[rVV10] In4Ga4SeTe7 [Pm, no. 6], point defect Ge(Ga) (site 2 of 4), substitution level 1/8 (remark: doubtful: the moment doesn't fit the electron count, so bands are partly filled on this k-mesh): net spin magnetisation per cell = 0.555 μB, maximum spin magnetic moment on a single atom = 0.066 μB